r2SCAN meta-GGA gives orthorhombic Y2Ir2In (Immm) a heat of formation of -0.85 eV/atom.
r2SCAN meta-GGA gives orthorhombic Li3AgSe2 (Ibam) a heat of formation of -1.09 eV/atom.
r2SCAN meta-GGA predicts that tetragonal La2MgPd3Ga4 (P-4m2) has a heat of formation of -0.77 eV/atom.
r²SCAN+rVV10 predicts that C5H2Cl2N4 (P212121) has a heat of formation of -0.04 eV/atom.